First-principles data

[HSE06 ΔSCF on r2SCAN+rVV10 geometries] clean (0001) surface of β-Si3N4, C atom (in C5H5; bonded to H and 2 C; one of 4 alike) of reacted MgCp2 (split into C5H5Mg (on N and Si) and C5H5 (on Si)), coverage 0.67 × 10¹⁴ cm⁻² (remark: its lab check passed, but had no case like this; the surface is metastable, as it has a lower form; other products may be lower): C 1s binding energy (referenced to the vacuum level of the adsorbate-free surface, calibrated to one measured line) = 289.64 eV
[HSE06 ΔSCF on r2SCAN+rVV10 geometries] α-Al2O3 (0001) (hydroxylated, bridging OH: 15.3 nm⁻²), C atom (in C5O5W; bonded to O and W; C-O 1.15 Å, C-W 2.04 Å; one of 4 alike) of the adsorbed product of the step W(CO)6 → W(CO)5* + CO, coverage 0.73 × 10¹⁴ cm⁻² (remark: its lab check passed, but had no case like this; the product may have lower forms): C 1s binding energy (referenced to the vacuum level of the adsorbate-free surface, calibrated to one measured line) = 291.60 eV
[r2SCAN ΔSCF on r2SCAN+rVV10 geometries] clean monoclinic ZrO2(-111) slab, C atom (bonded to 2 H, C and Al; C-C 1.54 Å, C-Al 2.00 Å) of intact adsorbed AlEt3, coverage 0.75 × 10¹⁴ cm⁻² (remark: its lab check passed, but had no case like this): C 1s binding energy (referenced to the vacuum level of the adsorbate-free surface, calibrated to one measured line) = 288.44 eV
[PBEsol ΔSCF on r2SCAN+rVV10 geometries] bare β-Ga2O3(010), C atom (bonded to 3 H and Si; one of 3 alike) of intact adsorbed SiMe3Cl, coverage 0.73 per nm² (remark: its lab check passed, but had no case like this; the surface is metastable, as it has a lower form; at best metastable, as a reacted form is lower): C 1s binding energy (referenced to the vacuum level of the adsorbate-free surface, calibrated to one measured line) = 290.83 eV
[PBEsol ΔSCF on r2SCAN+rVV10 geometries] clean monoclinic HfO2(-111) slab, C atom (bonded to 2 H and 2 C) of intact adsorbed EtCOOH, coverage 0.76 × 10¹⁴ cm⁻² (remark: its lab check passed, but had no case like this; at best metastable, as a reacted form is lower; a bond of the surface opens): C 1s binding energy (referenced to the vacuum level of the adsorbate-free surface, calibrated to one measured line) = 290.09 eV
[r2SCAN ΔSCF on r2SCAN+rVV10 geometries] bare Si(100), with buckled dimers (p(2×2)), C atom (in C4H10N; bonded to 2 H, N and C; one of 2 alike) of reacted Ta(NtBu)(NEt2)3 (split into C12H29N3Ta (on Si) and C4H10N (on Si)), coverage 0.42 per nm² (remark: its lab check passed, but had no case like this; other products may be lower): C 1s binding energy (referenced to the vacuum level of the adsorbate-free surface, calibrated to one measured line) = 290.45 eV
[PBEsol ΔSCF on r2SCAN+rVV10 geometries] bare W(110), C atom (in C8H21N2Si; bonded to 2 H, N and C; C-N 1.49 Å, C-C 1.51 Å) of reacted SiH2(NEt2)2 (split into C8H21N2Si (on W) and H (on W)), coverage 0.67 per nm² (remark: its lab check passed, but had no case like this; other products may be lower): BE(C 1s) relative to the Fermi edge with single-line experimental calibration = 285.88 eV
[PBEsol ΔSCF on r2SCAN+rVV10 geometries] hydroxyl-covered wurtzite-type ZnO(0001) bearing 5.6 bridge-bonded OH groups per square nanometer, C atom (in C2H6Al; bonded to 3 H and Al; C-Al 1.96 Å) of reacted AlMe3 (split into C2H6Al (on O) and CH3 (on Zn)), coverage 0.92 × 10¹⁴ cm⁻² (remark: its lab check passed, but had no case like this; the slab has an unscreened polarization field; the slab's own field lowers the top's lines by roughly 0.2 eV against the substrate's; other products may be lower): C 1s binding energy (referenced to the vacuum level of the adsorbate-free surface, calibrated to one measured line) = 286.58 eV
[PBEsol ΔSCF on r2SCAN+rVV10 geometries] bare (100)-oriented germanium surface with asymmetric dimers in a primitive (2×2) pattern, C atom (bonded to 3 H and C; one of 2 alike) of intact adsorbed AlMe2(OiPr), coverage 0.78 × 10¹⁴ cm⁻² (remark: its lab check passed, but had no case like this): C 1s binding energy (referenced to the vacuum level of the adsorbate-free surface, calibrated to one measured line) = 289.40 eV
[RPBE ΔSCF on r2SCAN+rVV10 geometries] clean Cu(100), C atom (in C2H6N; bonded to 3 H and N; one of 2 alike) of the adsorbed product of the step Ti(NMe2)4 → Ti(NMe2)3* + NMe2*, coverage 0.99 × 10¹⁴ cm⁻² (remark: its lab check passed, but had no case like this; the product may have lower forms): BE(C 1s) relative to the Fermi edge with single-line experimental calibration = 285.23 eV
[HSE06 ΔSCF on r2SCAN+rVV10 geometries] bare Cu2O(111), C atom (in C3H9Si; bonded to 3 H and Si, and to Cu of the surface) of reacted SiMe3Cl (split into C3H9Si (on Cu and O) and Cl (on Cu)), coverage 0.81 per nm² (remark: its lab check passed, but had no case like this; another termination may be more stable; the surface is metastable, as it has a lower form; includes a rearrangement of the slab; other products may be lower): C 1s binding energy (referenced to the vacuum level of the adsorbate-free surface, calibrated to one measured line) = 289.81 eV
[PBEsol ΔSCF on r2SCAN+rVV10 geometries] clean Pd(111), C atom (in CH3In; bonded to 3 H and In) of reacted InMe3 (split into CH3In (on Pd) and 2 × CH3 (on Pd)), coverage 0.95 × 10¹⁴ cm⁻² (remark: its lab check passed, but had no case like this; other products may be lower; a charge-transfer final state, so the main line may lie higher): BE(C 1s) relative to the Fermi edge with single-line experimental calibration = 283.64 eV
[PBEsol ΔSCF on r2SCAN+rVV10 geometries] Ru(0001), with a quarter layer of O in hcp hollows (2×2), C atom (bonded to H and 2 C) of intact adsorbed 2,2,6,6-tetramethyl-3,5-heptanedione (enol), coverage 0.57 per nm² (remark: its lab check passed, but had no case like this): BE(C 1s) relative to the Fermi edge with single-line experimental calibration = 284.13 eV
[r2SCAN ΔSCF on r2SCAN+rVV10 geometries] AlN(0001), with three F for every four top Al atoms, C atom (bonded to 3 H and C; C-C 1.47 Å) of intact adsorbed acetylacetone (enol), coverage 1.00 per nm² (remark: its lab check passed, but had no case like this; the slab has an unscreened polarization field; the slab's own field lowers the top's lines by roughly 0.55 eV against the substrate's; a bond of the surface opens): C 1s binding energy (referenced to the vacuum level of the adsorbate-free surface, calibrated to one measured line) = 290.60 eV
[HSE06 ΔSCF on r2SCAN+rVV10 geometries] bare diamond(100), with symmetric dimers (2×1), C atom (in CH2AlCl; bonded to 2 H and Al, and to C of the surface) of reacted AlMe2Cl (split into CH2AlCl (on C), CH3 (on C) and H (on C)), coverage 0.99 per nm² (remark: its lab check passed, but had no case like this; other products may be lower): C 1s binding energy (referenced to the vacuum level of the adsorbate-free surface, calibrated to one measured line) = 289.35 eV, E_B(C 1s) − E_B(substrate C 1s) = -1.65 eV
[RPBE ΔSCF on r2SCAN+rVV10 geometries] O-covered Pt(111) (0.25 ML, fcc sites, 2×2), C atom (in C5H5; bonded to H and 2 C, and to Pt of the surface; one of 3 alike) of the adsorbed product of the step RuCp2 → Ru(C5H5)* + C5H5*, coverage 0.94 × 10¹⁴ cm⁻² (remark: its lab check passed, but had no case like this; the program warned about the relaxation's electronic state; the product may have lower forms): BE(C 1s) relative to the Fermi edge with single-line experimental calibration = 283.79 eV
[PBEsol ΔSCF on r2SCAN+rVV10 geometries] clean Co(0001), C atom (in CO; bonded to O, and to Co of the surface; one of 2 alike) of the adsorbed product of the step Co(C5H5)(CO)* → Co(C5H5)* + CO* (earlier: CoCp(CO)2 dissociates at its bond to CO), coverage 1.19 × 10¹⁴ cm⁻² (remark: its lab check passed, but had no case like this; the product may have lower forms): BE(C 1s) relative to the Fermi edge with single-line experimental calibration = 285.82 eV
[r2SCAN ΔSCF on r2SCAN+rVV10 geometries] amorphous SiO2 (OSiMe3: 2.1 nm⁻², OH: 2.1 nm⁻²), C atom (in C3H6O2; bonded to 3 H and C) of reacted EtCOOH (turned into C4H9O2 (with CH3 from the slab, on Si)), coverage 0.69 × 10¹⁴ cm⁻² (remark: its lab check passed, but had no case like this; one small patch, and a learned potential made the glass; the surface is metastable, as it has a lower form; other products may be lower): C 1s binding energy (referenced to the vacuum level of the adsorbate-free surface, calibrated to one measured line) = 289.72 eV
[RPBE ΔSCF on r2SCAN+rVV10 geometries] clean Ir(111), C atom (in C5O5W; bonded to O and W; one of 3 alike) of the adsorbed product of the step W(CO)6 → W(CO)5* + CO*, coverage 0.98 × 10¹⁴ cm⁻² (remark: its lab check passed, but had no case like this; the product may have lower forms): BE(C 1s) relative to the Fermi edge with single-line experimental calibration = 285.50 eV
[HSE06 ΔSCF on r2SCAN+rVV10 geometries] clean GaN(10-10), C atom (in C4H13N2Si; bonded to 3 H and N; C-N 1.45 Å; one of 2 alike) of reacted SiH(NMe2)3 (split into C4H13N2Si (on Ga and N) and C2H6N (on Ga)), coverage 1.01 × 10¹⁴ cm⁻² (remark: its lab check passed, but had no case like this; other products may be lower): C 1s binding energy (referenced to the vacuum level of the adsorbate-free surface, calibrated to one measured line) = 290.69 eV
[r2SCAN ΔSCF on r2SCAN+rVV10 geometries] Mo(110), with half a layer of O in threefold hollows (2×1), C atom (in C11H19O2; bonded to H and 2 C) of reacted 2,2,6,6-tetramethyl-3,5-heptanedione (enol) (split into C11H19O2 (on Mo) and H (on O)), coverage 0.55 per nm² (remark: its lab check passed, but had no case like this; other products may be lower): BE(C 1s) relative to the Fermi edge with single-line experimental calibration = 284.03 eV
[PBEsol ΔSCF on r2SCAN+rVV10 geometries] pristine (010) facet of Pnma NiSi (smallest lattice constant b), C atom (bonded to N and 3 C; one of 2 alike) of intact adsorbed W(NtBu)2(NMe2)2, coverage 0.44 × 10¹⁴ cm⁻² (remark: its lab check passed, but had no case like this; the thin slab distorts; the surface is metastable, as it has a lower form; partly dissociated, with a bond stretched by over 18%): BE(C 1s) relative to the Fermi edge with single-line experimental calibration = 286.21 eV